DFT (PBEsol) gives a sheet of WMo2S4Se2 an a of 3.185 Å, a lattice constant b of 16.51 Å, a mean nearest-neighbour (NN) spacing of 2.417 Å, a thickness t measured between outermost atomic centres of 3.462 Å and a mean nearest-neighbour (NN) distance of selenium for a coordination number of 3 of 2.520 Å.
DFT (PBEsol) predicts that a (11-20) slab of intermetallic CoAg [P-6m2] (9.3 Å thick film) has an electronic DOS in a window of about ±0.2 eV centered on the Fermi energy of 1.158 states/eV per atom, an electron spin polarization in an energy window around E_F of -75.74 % and a maximum atom-resolved spin moment of 1.814 μ_B.